DFT results

* Zr₃PtPd₂Zn₃ [P6̄2m]: PET-OMat-S (machine-learned potential) V/N 17.7 Å^3/atom
* MgCdHgS3 [Cm], neutral Cd-on-Mg antisite (site 2 of 2), 24-atom cell, from the pure elements: GGA-PBEsol defect formation enthalpy ΔHf 1.55 eV
* AgCuNiSn [Ama2], (010) face, film thickness 13.4 Å: GGA-PBEsol workfunction 4.48 eV
* Sc₃RhGaAl₂Sn₂ [Amm2], (010) face, film thickness 6.0 Å: PBEsol+DMFT largest screened d-shell local moment in the paramagnetic phase 0.000 Bohr magnetons, highest instantaneous on-site magnetic moment of the d electrons 1.173 Bohr magnetons, effective mass enhancement 1.008
* AuAs2F12 [P-1], Cl substituting for F (site 5 of 6), 1 in 24: rVV10 energy of substitution 1.31 eV
* SnTe₂ [P3̄m1], (0001) face, film thickness 17.1 Å: GGA-PBEsol N(E) within ~0.2 eV of EF 0.567 states/eV per atom
* Zr₆VGa₂, (101̄0) slab, ~13 Å thick, indexed on the ordered crystal's axes, outermost Ga replaced by In: HSE workfunction 3.84 eV
* TaPt₃Ni [C2/c], (001) face, film thickness 6.7 Å: HSE (remark: doubtful: it includes the strain energy of another functional's geometry) surface energy γ 2.15 J/m2